Relaxed structures from a DFT study of these cases:
- C on N's site with added H near the interface of pseudomorphic Al0.25Ga0.75N on GaN(0001)
- C on N's site near the interface of pseudomorphic Al0.25Ga0.75N on GaN(0001)

They can include metastable forms and reference structures, such as a clean host or a free molecule. Learned potentials proposed many of the starting structures, and made any amorphous part.

A periodic cell (Al20CGa140N159, net moment 1 μB), relaxed in HSE06:
320
Lattice="12.7344 0 0 0 11.0283 0 0 0 25.7721" pbc="T T T"
N 0 1.837 0.707
N 3.185 1.836 0.662
N 6.367 1.84 0.711
N 9.549 1.836 0.663
N 1.592 4.594 0.706
N 4.78 4.594 0.708
N 7.957 4.594 0.71
N 11.144 4.593 0.707
N 0 7.353 0.662
N 3.186 7.355 0.708
N 6.368 7.352 0.667
N 9.55 7.353 0.71
N 1.594 10.106 0.708
N 4.774 10.108 0.711
N 7.961 10.107 0.712
N 11.14 10.105 0.709
Ga 1.599 0.92 1.328
Ga 4.77 0.922 1.335
Ga 7.963 0.921 1.335
Ga 11.135 0.919 1.328
Ga 0.001 3.675 1.339
Ga 3.187 3.669 1.327
Ga 6.368 3.676 1.347
Ga 9.55 3.668 1.33
Ga 1.588 6.438 1.327
Ga 4.781 6.435 1.333
Ga 7.955 6.435 1.335
Ga 11.148 6.436 1.33
Ga 0 9.184 1.333
Ga 3.184 9.19 1.347
Ga 6.367 9.184 1.335
Ga 9.55 9.188 1.348
N 1.597 0.917 3.282
N 4.773 0.92 3.292
N 7.959 0.918 3.293
N 11.135 0.915 3.282
N 0.003 3.674 3.287
N 3.19 3.671 3.281
N 6.369 3.675 3.3
N 9.549 3.67 3.286
N 1.592 6.44 3.281
N 4.778 6.434 3.291
N 7.958 6.432 3.293
N 11.146 6.435 3.286
N 0 9.187 3.291
N 3.184 9.191 3.3
N 6.367 9.187 3.293
N 9.55 9.187 3.301
Ga 3.182 1.839 3.93
Ga 6.366 1.836 3.929
Ga 9.551 1.836 3.93
Ga 12.733 1.83 3.908
Ga 1.6 4.599 3.908
Ga 4.775 4.595 3.928
Ga 7.962 4.593 3.929
Ga 11.143 4.593 3.912
Ga 9.553 7.347 3.929
Ga 0.002 7.35 3.93
Ga 3.185 7.352 3.927
Ga 6.368 7.351 3.932
Ga 1.591 10.11 3.928
Ga 4.776 10.111 3.929
Ga 7.958 10.108 3.929
Ga 11.143 10.107 3.927
N 12.728 1.82 5.85
N 1.609 4.606 5.846
N 3.177 1.841 5.888
N 6.365 1.837 5.887
N 9.549 1.835 5.888
N 4.779 4.597 5.885
N 7.963 4.591 5.887
N 11.139 4.592 5.862
N 0.001 7.348 5.888
N 9.556 7.344 5.889
N 3.188 7.357 5.884
N 6.371 7.352 5.889
N 1.589 10.11 5.888
N 4.776 10.113 5.887
N 7.96 10.106 5.887
N 11.141 10.103 5.884
Ga 1.578 0.925 6.516
Ga 4.769 0.923 6.522
Ga 7.956 0.917 6.521
Ga 11.143 0.915 6.516
Ga 0.016 3.668 6.486
Ga 3.178 3.685 6.518
Ga 6.367 3.676 6.52
Ga 9.559 3.674 6.518
Ga 1.598 6.429 6.518
Ga 4.776 6.435 6.521
Ga 7.961 6.429 6.521
Ga 11.149 6.417 6.517
Ga 3.183 9.195 6.521
Ga 6.365 9.191 6.522
Ga 9.551 9.184 6.52
Ga 12.733 9.187 6.521
C 0.041 3.677 8.447
N 1.565 0.937 8.479
N 4.761 0.929 8.48
N 7.945 0.913 8.479
N 11.109 0.883 8.477
N 3.192 3.691 8.478
N 6.364 3.676 8.481
N 9.539 3.666 8.481
N 4.78 6.442 8.479
N 7.959 6.427 8.48
N 11.153 6.408 8.482
N 1.616 6.471 8.477
N 3.182 9.212 8.481
N 6.362 9.193 8.479
N 9.543 9.17 8.481
N 12.728 9.186 8.48
Ga 6.356 1.837 9.116
Ga 9.535 1.824 9.115
Ga 12.669 1.809 9.143
Ga 3.165 1.855 9.113
Ga 1.603 4.639 9.128
Ga 4.776 4.605 9.118
Ga 7.948 4.593 9.121
Ga 0.011 7.347 9.115
Ga 9.547 7.339 9.121
Ga 3.195 7.373 9.118
Ga 6.369 7.356 9.114
Ga 1.58 10.114 9.117
Ga 4.774 10.122 9.117
Ga 7.953 10.104 9.116
Ga 11.131 10.088 9.12
Ga 11.094 4.586 9.173
N 3.176 1.843 11.069
N 6.363 1.836 11.074
N 9.544 1.835 11.072
N 12.721 1.823 11.096
N 1.607 4.612 11.097
N 4.775 4.6 11.075
N 7.96 4.594 11.077
N 11.128 4.596 11.106
N 9.551 7.345 11.076
N 0.001 7.352 11.071
N 3.188 7.358 11.077
N 6.369 7.353 11.069
N 1.586 10.113 11.074
N 4.777 10.115 11.074
N 7.955 10.108 11.074
N 11.139 10.105 11.078
Ga 1.591 0.921 11.717
Ga 4.767 0.924 11.712
Ga 7.953 0.917 11.714
Ga 11.128 0.913 11.727
Ga 0.01 3.677 11.697
Ga 3.186 3.679 11.719
Ga 6.364 3.676 11.704
Ga 9.539 3.664 11.73
Ga 1.595 6.443 11.723
Ga 4.778 6.438 11.714
Ga 7.955 6.432 11.716
Ga 11.147 6.441 11.725
Ga 3.183 9.196 11.703
Ga 6.364 9.189 11.713
Ga 9.546 9.187 11.704
Ga 12.732 9.188 11.715
N 0 3.676 13.65
N 1.621 0.937 13.677
N 4.742 0.938 13.673
N 7.985 0.935 13.675
N 11.106 0.934 13.683
N 3.185 3.642 13.679
N 9.546 3.638 13.684
N 6.365 3.676 13.652
N 7.928 6.45 13.676
N 1.562 6.456 13.682
N 4.805 6.452 13.675
N 11.172 6.452 13.681
N 3.182 9.193 13.651
N 6.364 9.156 13.674
N 9.547 9.188 13.652
N 12.732 9.157 13.675
Al 3.182 1.839 14.279
Ga 6.364 1.84 14.291
Al 9.545 1.835 14.284
Ga 12.732 1.841 14.29
Ga 1.59 4.596 14.29
Ga 4.776 4.596 14.293
Ga 7.954 4.594 14.296
Ga 11.144 4.593 14.291
Al 0 7.355 14.283
Ga 3.184 7.357 14.293
Al 6.366 7.353 14.277
Ga 9.548 7.354 14.295
Ga 1.591 10.11 14.293
Ga 4.772 10.11 14.291
Ga 7.957 10.108 14.292
Ga 11.138 10.106 14.295
N 3.182 1.838 16.173
N 9.548 1.837 16.176
N 6.365 1.873 16.247
N 12.732 1.873 16.247
N 1.56 4.578 16.247
N 4.805 4.579 16.249
N 7.927 4.578 16.25
N 11.171 4.577 16.248
N -0.001 7.353 16.176
N 3.184 7.388 16.249
N 6.366 7.353 16.172
N 9.549 7.387 16.249
N 1.621 10.092 16.248
N 4.744 10.092 16.247
N 7.988 10.092 16.247
N 11.11 10.091 16.25
Al -0.001 3.676 16.846
Al 6.365 3.676 16.848
Al 3.183 9.191 16.847
Al 9.549 9.19 16.848
Ga 1.597 0.924 16.851
Ga 4.766 0.923 16.851
Ga 7.963 0.923 16.852
Ga 11.134 0.923 16.851
Ga 3.182 3.668 16.85
Ga 9.549 3.668 16.852
Ga 1.584 6.438 16.851
Ga 4.782 6.438 16.851
Ga 7.95 6.438 16.852
Ga 11.149 6.437 16.852
Ga -0.001 9.182 16.853
Ga 6.365 9.182 16.851
N -0.001 3.676 18.738
N 6.366 3.676 18.739
N 3.183 9.191 18.738
N 9.549 9.19 18.739
N 1.623 0.938 18.807
N 4.742 0.937 18.807
N 7.99 0.937 18.808
N 11.109 0.937 18.807
N 3.183 3.639 18.807
N 9.55 3.639 18.808
N 1.559 6.452 18.807
N 4.807 6.452 18.808
N 7.925 6.452 18.808
N 11.174 6.452 18.808
N -0.001 9.153 18.808
N 6.366 9.152 18.807
Ga -0.001 1.846 19.411
Al 3.183 1.838 19.409
Ga 6.366 1.846 19.412
Al 9.55 1.838 19.41
Ga 1.584 4.591 19.41
Ga 4.781 4.591 19.411
Ga 7.951 4.591 19.411
Ga 11.148 4.591 19.411
Al -0.001 7.352 19.41
Ga 3.183 7.36 19.411
Al 6.366 7.352 19.41
Ga 9.55 7.36 19.412
Ga 1.598 10.106 19.411
Ga 4.768 10.105 19.411
Ga 7.964 10.105 19.412
Ga 11.134 10.105 19.411
N 3.183 1.838 21.298
N 9.55 1.837 21.299
N 0 7.352 21.298
N 6.367 7.352 21.299
N -0.001 1.875 21.368
N 6.367 1.875 21.368
N 1.559 4.576 21.368
N 4.808 4.576 21.368
N 7.926 4.576 21.368
N 11.174 4.576 21.368
N 3.184 7.389 21.368
N 9.55 7.389 21.368
N 1.624 10.09 21.368
N 4.743 10.09 21.368
N 7.99 10.09 21.369
N 11.109 10.09 21.368
Ga 1.599 0.923 21.97
Ga 4.768 0.923 21.971
Ga 7.966 0.923 21.972
Ga 11.134 0.923 21.971
Al -0.001 3.676 21.971
Ga 3.183 3.667 21.97
Al 6.367 3.676 21.972
Ga 9.55 3.667 21.971
Ga 1.584 6.437 21.97
Ga 4.783 6.437 21.971
Ga 7.951 6.437 21.972
Ga 11.149 6.437 21.971
Ga -0.001 9.181 21.97
Al 3.183 9.19 21.972
Ga 6.367 9.181 21.973
Al 9.55 9.19 21.973
N 1.626 0.938 23.926
N 4.742 0.938 23.927
N 7.992 0.938 23.927
N 11.107 0.937 23.927
N 3.184 3.636 23.926
N 9.55 3.636 23.927
N 0 3.675 23.864
N 6.367 3.675 23.865
N 1.558 6.453 23.926
N 4.81 6.453 23.927
N 7.924 6.452 23.928
N 11.176 6.453 23.926
N 0 9.15 23.926
N 3.184 9.19 23.864
N 6.367 9.15 23.929
N 9.55 9.189 23.865
Ga 0 1.842 24.527
Al 3.184 1.837 24.536
Ga 6.367 1.842 24.53
Al 9.55 1.837 24.537
Ga 1.588 4.592 24.527
Ga 4.781 4.592 24.528
Ga 7.954 4.592 24.529
Ga 11.146 4.592 24.527
Al 0 7.352 24.536
Ga 3.185 7.357 24.528
Al 6.367 7.352 24.54
Ga 9.55 7.356 24.529
Ga 1.596 10.105 24.528
Ga 4.771 10.106 24.53
Ga 7.963 10.106 24.531
Ga 11.138 10.105 24.528

A periodic cell (Al20CGa140N159, charge -1), relaxed in HSE06:
320
Lattice="12.7344 0 0 0 11.0283 0 0 0 25.7721" pbc="T T T"
N -0.001 1.838 0.703
N 3.184 1.837 0.66
N 6.366 1.84 0.709
N 9.548 1.837 0.66
N 1.59 4.594 0.703
N 4.777 4.594 0.706
N 7.955 4.594 0.706
N 11.142 4.594 0.703
N -0.001 7.353 0.659
N 3.184 7.355 0.706
N 6.366 7.352 0.664
N 9.548 7.355 0.706
N 1.593 10.106 0.705
N 4.773 10.108 0.709
N 7.96 10.108 0.709
N 11.139 10.106 0.706
Ga 1.596 0.921 1.333
Ga 4.769 0.922 1.339
Ga 7.963 0.922 1.339
Ga 11.135 0.92 1.333
Ga -0.001 3.675 1.344
Ga 3.183 3.669 1.333
Ga 9.549 3.669 1.333
Ga 1.585 6.437 1.333
Ga 4.779 6.435 1.337
Ga 7.953 6.435 1.337
Ga 11.147 6.437 1.333
Ga -0.001 9.184 1.337
Ga 6.366 9.184 1.339
Ga 6.366 3.676 1.351
Ga 3.182 9.19 1.351
Ga 9.55 9.19 1.351
N 1.596 0.917 3.282
N 4.772 0.92 3.292
N 7.959 0.92 3.292
N 11.136 0.917 3.282
N -0.001 3.675 3.284
N 3.185 3.671 3.281
N 6.366 3.676 3.298
N 9.546 3.671 3.281
N 1.589 6.438 3.281
N 4.776 6.434 3.29
N 7.956 6.434 3.29
N 11.143 6.438 3.281
N 3.183 9.19 3.298
N 6.366 9.188 3.292
N 9.549 9.19 3.298
N 12.733 9.187 3.289
Ga -0.001 1.835 3.925
Ga 3.179 1.839 3.938
Ga 6.366 1.837 3.935
Ga 9.553 1.839 3.938
Ga 1.592 4.596 3.925
Ga 4.771 4.594 3.935
Ga 7.961 4.594 3.935
Ga 11.14 4.596 3.925
Ga -0.001 7.349 3.938
Ga 3.18 7.35 3.935
Ga 9.552 7.35 3.935
Ga 6.366 7.351 3.938
Ga 1.589 10.111 3.935
Ga 4.774 10.11 3.935
Ga 7.958 10.11 3.935
Ga 11.143 10.11 3.936
N -0.001 1.823 5.856
N 3.18 1.838 5.889
N 6.366 1.838 5.888
N 9.552 1.839 5.889
N 1.602 4.601 5.855
N 4.776 4.595 5.886
N 7.957 4.595 5.885
N 11.13 4.601 5.855
N -0.001 7.348 5.888
N 3.184 7.352 5.885
N 6.366 7.354 5.889
N 9.548 7.352 5.885
N 1.591 10.105 5.886
N 4.775 10.111 5.888
N 7.957 10.111 5.888
N 11.141 10.106 5.886
Ga 1.579 0.922 6.532
Ga 4.77 0.923 6.529
Ga 7.962 0.923 6.529
Ga 11.152 0.922 6.532
Ga 3.172 3.682 6.532
Ga 6.366 3.678 6.528
Ga 9.56 3.682 6.532
Ga 1.591 6.42 6.532
Ga 4.772 6.432 6.527
Ga 7.959 6.432 6.527
Ga 11.14 6.42 6.532
Ga -0.001 9.185 6.529
Ga 3.181 9.189 6.529
Ga 6.366 9.193 6.527
Ga 9.551 9.189 6.529
Ga 12.732 3.675 6.551
N 1.601 0.888 8.483
N 4.776 0.922 8.483
N 7.956 0.922 8.483
N 11.131 0.889 8.483
N 3.21 3.681 8.482
N 6.365 3.678 8.484
N 9.522 3.681 8.483
C 12.733 3.674 8.489
N 4.78 6.435 8.482
N 7.951 6.435 8.482
N 1.611 6.453 8.483
N 11.12 6.453 8.483
N 3.193 9.189 8.485
N 6.366 9.194 8.483
N 9.539 9.189 8.485
N 12.733 9.181 8.484
Ga 3.17 1.844 9.109
Ga 6.366 1.841 9.116
Ga 9.562 1.844 9.108
Ga -0.001 1.852 9.114
Ga 1.575 4.585 9.114
Ga 4.776 4.596 9.118
Ga 7.956 4.596 9.118
Ga 11.157 4.585 9.114
Ga 12.733 7.335 9.109
Ga 3.187 7.353 9.118
Ga 6.366 7.355 9.115
Ga 9.544 7.353 9.118
Ga 1.591 10.1 9.117
Ga 4.775 10.116 9.117
Ga 7.957 10.116 9.117
Ga 11.14 10.1 9.117
N -0.001 1.813 11.103
N 3.183 1.838 11.073
N 6.366 1.837 11.078
N 9.55 1.838 11.072
N 1.61 4.605 11.103
N 4.777 4.598 11.082
N 7.955 4.598 11.081
N 11.122 4.606 11.103
N 12.733 7.349 11.073
N 3.188 7.352 11.081
N 6.366 7.354 11.074
N 9.544 7.352 11.081
N 1.591 10.103 11.081
N 4.778 10.113 11.078
N 7.954 10.113 11.078
N 11.141 10.103 11.08
Ga 1.591 0.916 11.712
Ga 4.77 0.923 11.708
Ga 7.962 0.923 11.708
Ga 11.141 0.916 11.711
Ga 3.183 3.675 11.713
Ga 6.366 3.677 11.701
Ga 9.549 3.676 11.713
Ga 12.732 3.675 11.67
Ga 1.591 6.433 11.712
Ga 4.776 6.434 11.712
Ga 7.955 6.434 11.712
Ga 11.14 6.434 11.713
Ga -0.001 9.183 11.708
Ga 3.184 9.19 11.7
Ga 6.366 9.19 11.71
Ga 9.548 9.19 11.7
N 12.733 3.676 13.645
N 1.625 0.933 13.681
N 4.746 0.936 13.676
N 7.986 0.936 13.676
N 11.107 0.933 13.681
N 3.187 3.639 13.682
N 9.545 3.639 13.682
N 6.366 3.676 13.655
N 1.561 6.455 13.682
N 4.805 6.45 13.678
N 7.927 6.45 13.678
N 11.171 6.455 13.682
N 3.184 9.19 13.654
N 6.366 9.155 13.677
N 9.547 9.19 13.654
N 12.733 9.156 13.677
Ga -0.001 1.841 14.276
Al 3.184 1.837 14.275
Ga 6.366 1.839 14.286
Al 9.548 1.837 14.274
Ga 1.587 4.592 14.277
Ga 4.776 4.593 14.288
Ga 7.956 4.593 14.288
Ga 11.145 4.593 14.277
Al -0.001 7.353 14.275
Ga 3.183 7.354 14.288
Al 6.366 7.352 14.274
Ga 9.55 7.354 14.288
Ga 1.592 10.108 14.287
Ga 4.773 10.109 14.287
Ga 7.959 10.109 14.286
Ga 11.139 10.108 14.287
N 3.184 1.837 16.174
N 9.549 1.837 16.174
N -0.001 1.872 16.243
N 6.366 1.873 16.248
N 1.561 4.577 16.244
N 4.805 4.578 16.249
N 7.927 4.578 16.249
N 11.172 4.577 16.244
N -0.001 7.352 16.174
N 3.184 7.387 16.249
N 6.366 7.352 16.173
N 9.548 7.387 16.249
N 1.621 10.09 16.248
N 4.744 10.092 16.248
N 7.987 10.092 16.248
N 11.111 10.09 16.248
Ga 1.597 0.923 16.843
Ga 4.767 0.923 16.846
Ga 7.965 0.923 16.846
Ga 11.135 0.923 16.843
Ga 3.181 3.668 16.843
Al 6.366 3.676 16.843
Ga 9.55 3.668 16.843
Al 12.733 3.675 16.837
Ga 1.584 6.435 16.843
Ga 4.782 6.437 16.846
Ga 7.95 6.437 16.846
Ga 11.148 6.436 16.843
Al 3.182 9.19 16.842
Ga 6.366 9.182 16.846
Al 9.549 9.19 16.842
Ga 12.733 9.181 16.846
N 6.366 3.675 18.737
N 12.733 3.676 18.734
N 3.183 9.19 18.737
N 9.549 9.19 18.737
N 1.623 0.938 18.804
N 4.742 0.937 18.806
N 7.99 0.937 18.806
N 11.109 0.937 18.804
N 3.182 3.638 18.804
N 9.549 3.638 18.804
N 1.558 6.451 18.804
N 4.807 6.452 18.806
N 7.925 6.452 18.806
N 11.173 6.451 18.804
N 6.366 9.152 18.806
N 12.733 9.152 18.805
Ga -0.001 1.846 19.404
Al 3.182 1.838 19.404
Ga 6.366 1.845 19.407
Al 9.55 1.838 19.404
Ga 1.584 4.59 19.404
Ga 4.78 4.591 19.406
Ga 7.951 4.591 19.406
Ga 11.148 4.591 19.404
Al -0.001 7.351 19.404
Ga 3.182 7.359 19.406
Al 6.366 7.352 19.407
Ga 9.55 7.359 19.406
Ga 1.597 10.105 19.406
Ga 4.768 10.105 19.407
Ga 7.964 10.105 19.407
Ga 11.134 10.105 19.406
N 3.183 1.837 21.295
N 9.549 1.837 21.295
N -0.001 7.352 21.294
N 6.366 7.352 21.296
N -0.001 1.875 21.363
N 6.366 1.875 21.365
N 1.558 4.576 21.364
N 4.807 4.576 21.365
N 7.925 4.576 21.365
N 11.174 4.576 21.363
N 3.183 7.389 21.365
N 9.549 7.389 21.365
N 1.623 10.09 21.364
N 4.742 10.09 21.366
N 7.99 10.09 21.366
N 11.109 10.09 21.364
Ga 1.598 0.923 21.967
Ga 4.767 0.923 21.969
Ga 7.965 0.923 21.969
Ga 11.134 0.923 21.967
Ga 3.182 3.667 21.968
Al 6.366 3.676 21.97
Ga 9.549 3.667 21.968
Al 12.733 3.676 21.968
Ga 1.583 6.437 21.967
Ga 4.782 6.437 21.969
Ga 7.95 6.437 21.969
Ga 11.149 6.437 21.967
Ga -0.001 9.181 21.967
Al 3.182 9.19 21.97
Ga 6.366 9.181 21.97
Al 9.549 9.19 21.97
N 1.625 0.938 23.922
N 4.74 0.938 23.924
N 7.991 0.938 23.924
N 11.107 0.938 23.922
N 3.183 3.636 23.922
N 9.549 3.636 23.922
N 6.366 3.675 23.862
N 12.733 3.676 23.859
N 1.557 6.453 23.922
N 4.809 6.453 23.924
N 7.923 6.453 23.924
N 11.175 6.453 23.922
N 3.183 9.19 23.861
N 6.366 9.15 23.925
N 9.549 9.19 23.861
N 12.733 9.15 23.922
Ga -0.001 1.842 24.527
Al 3.183 1.837 24.537
Ga 6.366 1.843 24.531
Al 9.549 1.837 24.537
Ga 1.586 4.592 24.527
Ga 4.779 4.592 24.529
Ga 7.953 4.592 24.529
Ga 11.146 4.592 24.527
Al -0.001 7.352 24.536
Ga 3.183 7.357 24.529
Al 6.366 7.352 24.54
Ga 9.549 7.357 24.529
Ga 1.595 10.106 24.529
Ga 4.77 10.106 24.531
Ga 7.962 10.107 24.531
Ga 11.137 10.106 24.529

A periodic cell (Al20CGa140N159, charge +2, net moment 1 μB), relaxed in HSE06:
320
Lattice="12.7344 0 0 0 11.0283 0 0 0 25.7721" pbc="T T T"
N 0 1.837 0.705
N 3.186 1.836 0.661
N 6.367 1.84 0.709
N 9.549 1.836 0.661
N 1.591 4.594 0.705
N 4.779 4.594 0.706
N 7.955 4.594 0.706
N 11.142 4.594 0.705
N 0 7.353 0.661
N 3.185 7.355 0.706
N 6.367 7.352 0.666
N 9.548 7.355 0.707
N 1.594 10.105 0.706
N 4.774 10.107 0.709
N 7.96 10.107 0.709
N 11.139 10.105 0.706
Ga 1.603 0.919 1.322
Ga 4.774 0.92 1.33
Ga 7.966 0.92 1.33
Ga 11.137 0.918 1.322
Ga 0.003 3.675 1.331
Ga 3.189 3.668 1.322
Ga 6.37 3.675 1.343
Ga 9.55 3.668 1.322
Ga 1.59 6.438 1.322
Ga 4.783 6.435 1.33
Ga 7.956 6.435 1.33
Ga 11.15 6.438 1.322
Ga 0.002 9.184 1.328
Ga 3.188 9.189 1.343
Ga 6.37 9.183 1.331
Ga 9.553 9.189 1.343
N 1.598 0.916 3.279
N 4.773 0.919 3.288
N 7.959 0.919 3.288
N 11.134 0.916 3.279
N -0.001 3.676 3.284
N 3.188 3.671 3.279
N 6.366 3.676 3.297
N 9.544 3.671 3.279
N 1.589 6.44 3.279
N 4.776 6.433 3.289
N 7.956 6.434 3.289
N 11.143 6.441 3.279
N -0.001 9.189 3.288
N 3.184 9.19 3.296
N 6.366 9.187 3.289
N 9.549 9.19 3.296
Ga 3.181 1.837 3.925
Ga 6.364 1.836 3.927
Ga 9.547 1.837 3.926
Ga 12.731 1.828 3.895
Ga 1.596 4.599 3.896
Ga 4.772 4.595 3.925
Ga 7.956 4.595 3.925
Ga 11.131 4.599 3.896
Ga 3.181 7.351 3.925
Ga 6.364 7.352 3.93
Ga 9.546 7.352 3.925
Ga 12.731 7.353 3.925
Ga 1.588 10.109 3.924
Ga 4.774 10.11 3.927
Ga 7.954 10.11 3.927
Ga 11.139 10.109 3.925
N -0.001 1.821 5.844
N 1.604 4.603 5.845
N 11.128 4.603 5.845
N 3.18 1.839 5.884
N 6.366 1.836 5.883
N 9.552 1.839 5.884
N 4.773 4.594 5.884
N 7.958 4.594 5.884
N 12.733 7.35 5.884
N 3.181 7.351 5.884
N 6.366 7.352 5.885
N 9.55 7.351 5.883
N 1.59 10.109 5.883
N 4.774 10.11 5.883
N 7.958 10.11 5.883
N 11.142 10.109 5.883
Ga -0.001 3.674 6.426
Ga 1.587 0.921 6.507
Ga 4.775 0.918 6.52
Ga 7.959 0.918 6.52
Ga 11.147 0.921 6.507
Ga 3.179 3.678 6.507
Ga 6.367 3.674 6.517
Ga 9.555 3.678 6.508
Ga 1.591 6.427 6.507
Ga 4.775 6.433 6.519
Ga 7.958 6.433 6.519
Ga 11.141 6.428 6.507
Ga -0.001 9.189 6.518
Ga 3.184 9.191 6.516
Ga 6.367 9.191 6.521
Ga 9.55 9.191 6.517
C 12.729 3.678 8.399
N 1.59 0.924 8.473
N 4.772 0.92 8.475
N 7.96 0.92 8.475
N 11.144 0.925 8.473
N 3.176 3.673 8.473
N 6.366 3.672 8.476
N 9.555 3.675 8.473
N 1.585 6.429 8.473
N 4.773 6.432 8.476
N 7.959 6.432 8.476
N 11.145 6.43 8.473
N 3.181 9.192 8.475
N 6.366 9.191 8.475
N 9.551 9.192 8.476
N 12.733 9.189 8.476
Ga 3.188 1.834 9.125
Ga 6.366 1.832 9.122
Ga 9.543 1.834 9.125
Ga 4.787 4.602 9.125
Ga 7.944 4.602 9.125
Ga 3.196 7.36 9.125
Ga 6.365 7.356 9.119
Ga 9.535 7.36 9.125
Ga 12.732 7.356 9.126
Ga 1.591 10.094 9.126
Ga 4.779 10.111 9.121
Ga 7.953 10.112 9.121
Ga 11.14 10.095 9.126
Ga 0 1.741 9.188
Ga 1.675 4.643 9.19
Ga 11.059 4.644 9.189
N -0.001 1.826 11.102
N 3.182 1.838 11.07
N 6.366 1.835 11.072
N 9.55 1.838 11.07
N 1.601 4.602 11.103
N 4.771 4.596 11.072
N 7.96 4.596 11.072
N 11.129 4.602 11.103
N 3.181 7.349 11.072
N 9.55 7.349 11.072
N 6.366 7.351 11.066
N 12.733 7.353 11.071
N 1.588 10.112 11.073
N 4.776 10.11 11.071
N 7.955 10.11 11.071
N 11.143 10.112 11.073
Ga 1.607 0.913 11.74
Ga 4.776 0.917 11.722
Ga 7.956 0.917 11.722
Ga 11.125 0.913 11.739
Ga 3.196 3.665 11.739
Ga 6.366 3.673 11.71
Ga 9.535 3.666 11.739
Ga 12.732 3.677 11.722
Ga 4.778 6.435 11.722
Ga 7.954 6.435 11.723
Ga 1.589 6.451 11.74
Ga 11.143 6.451 11.74
Ga 3.186 9.191 11.711
Ga 6.366 9.187 11.719
Ga 9.545 9.192 11.711
Ga 12.733 9.192 11.726
N 1.622 0.935 13.684
N 4.744 0.936 13.674
N 7.987 0.936 13.674
N 11.109 0.935 13.684
N 3.184 3.64 13.684
N 9.547 3.64 13.684
N 6.365 3.676 13.651
N 12.733 3.676 13.655
N 4.804 6.45 13.674
N 7.928 6.45 13.674
N 1.56 6.453 13.684
N 11.171 6.453 13.684
N 3.182 9.19 13.651
N 6.366 9.155 13.673
N 9.549 9.19 13.651
N 12.733 9.156 13.677
Al 3.186 1.836 14.291
Ga 6.366 1.839 14.299
Al 9.546 1.836 14.291
Ga 12.733 1.839 14.304
Ga 1.59 4.594 14.304
Ga 4.779 4.595 14.302
Ga 7.953 4.595 14.302
Ga 11.141 4.595 14.304
Ga 3.185 7.356 14.303
Al 6.366 7.353 14.283
Ga 9.546 7.356 14.303
Al 12.733 7.355 14.292
Ga 1.593 10.105 14.304
Ga 4.774 10.108 14.298
Ga 7.958 10.108 14.298
Ga 11.138 10.105 14.304
N 3.183 1.837 16.179
N 9.549 1.837 16.179
N 6.366 1.873 16.25
N -0.001 7.353 16.18
N 6.366 7.352 16.174
N 4.744 10.091 16.249
N 7.988 10.091 16.249
N -0.001 1.873 16.253
N 1.56 4.577 16.252
N 4.805 4.578 16.252
N 7.927 4.577 16.252
N 11.171 4.577 16.252
N 3.183 7.387 16.252
N 9.549 7.387 16.252
N 1.621 10.091 16.253
N 11.111 10.091 16.253
Ga 1.598 0.923 16.857
Ga 4.768 0.922 16.856
Ga 7.964 0.922 16.856
Ga 11.133 0.923 16.857
Ga 3.183 3.667 16.857
Al 6.366 3.675 16.852
Ga 9.549 3.667 16.857
Al 12.733 3.676 16.854
Ga 1.584 6.437 16.857
Ga 4.783 6.437 16.856
Ga 7.949 6.437 16.856
Ga 11.148 6.438 16.857
Ga -0.001 9.182 16.859
Al 3.183 9.19 16.852
Ga 6.366 9.181 16.854
Al 9.548 9.19 16.852
N 6.366 3.675 18.743
N 12.733 3.676 18.744
N 3.183 9.19 18.743
N 9.549 9.19 18.743
N 1.623 0.937 18.812
N 4.742 0.937 18.811
N 7.99 0.937 18.811
N 11.109 0.937 18.812
N 3.182 3.638 18.812
N 9.549 3.638 18.812
N 1.558 6.451 18.812
N 4.807 6.451 18.811
N 7.925 6.451 18.811
N 11.173 6.451 18.812
N 6.366 9.152 18.81
N 12.733 9.153 18.813
Al 3.183 1.837 19.41
Ga 6.366 1.845 19.411
Al 9.549 1.837 19.41
Ga 12.733 1.845 19.412
Ga 1.584 4.591 19.412
Ga 4.781 4.591 19.411
Ga 7.951 4.591 19.411
Ga 11.148 4.591 19.412
Ga 3.183 7.359 19.411
Al 6.366 7.352 19.41
Ga 9.549 7.359 19.411
Al 12.733 7.352 19.411
Ga 1.598 10.105 19.412
Ga 4.768 10.105 19.411
Ga 7.964 10.104 19.411
Ga 11.134 10.105 19.412
N 3.183 1.837 21.302
N 9.55 1.837 21.302
N -0.001 7.351 21.302
N 6.366 7.352 21.302
N -0.001 1.874 21.372
N 6.366 1.874 21.371
N 1.559 4.576 21.372
N 4.807 4.576 21.371
N 7.926 4.576 21.371
N 11.174 4.576 21.372
N 3.183 7.389 21.371
N 9.55 7.389 21.371
N 1.623 10.09 21.372
N 4.743 10.09 21.371
N 7.99 10.09 21.371
N 11.109 10.09 21.371
Ga 1.599 0.922 21.965
Ga 4.768 0.922 21.966
Ga 7.965 0.922 21.965
Ga 11.134 0.922 21.966
Al -0.001 3.675 21.968
Ga 3.184 3.667 21.965
Al 6.367 3.675 21.968
Ga 9.55 3.667 21.965
Ga 1.584 6.437 21.966
Ga 4.782 6.437 21.966
Ga 7.951 6.437 21.966
Ga 11.149 6.437 21.965
Ga -0.001 9.181 21.965
Al 3.184 9.189 21.968
Ga 6.367 9.181 21.967
Al 9.55 9.189 21.968
N 1.624 0.938 23.928
N 4.74 0.937 23.928
N 7.99 0.938 23.928
N 11.106 0.938 23.928
N 3.182 3.636 23.928
N 9.548 3.636 23.928
N 6.365 3.675 23.866
N 12.732 3.676 23.866
N 1.556 6.453 23.928
N 4.808 6.452 23.928
N 7.922 6.452 23.928
N 11.174 6.453 23.928
N 3.183 9.19 23.866
N 6.365 9.15 23.929
N 9.548 9.19 23.866
N 12.732 9.151 23.927
Al 3.182 1.837 24.529
Ga 6.364 1.842 24.521
Al 9.547 1.837 24.529
Ga 12.731 1.841 24.518
Ga 1.586 4.593 24.518
Ga 4.777 4.593 24.52
Ga 7.951 4.593 24.52
Ga 11.143 4.593 24.518
Ga 3.182 7.356 24.52
Al 6.364 7.352 24.532
Ga 9.546 7.356 24.52
Al 12.732 7.353 24.529
Ga 1.593 10.105 24.519
Ga 4.769 10.107 24.522
Ga 7.96 10.106 24.521
Ga 11.136 10.106 24.519
